| Crystal | Symmetry | System | Theory | Theoretical smallest direct gap [eV] | experiment |
|---|---|---|---|---|---|
| HgS | P63mc, #186 | - | HSE06 | 0.405 | HgS (P3121): band gap = 2.0 eV (red form) |
| Cd2Zn6S6TeSe | Pm, #6 | +3% biaxial strain in the (100) plane | mBJ | 1.857 | - |
| ScBN2 | Cm, #8 | +2% biaxial strain in the (001) plane | PBE | 1.238 | - |
| In2GaAlO6 | Cm | -1% uniaxial strain along [010] | HSE06@PBE | 3.195 | - |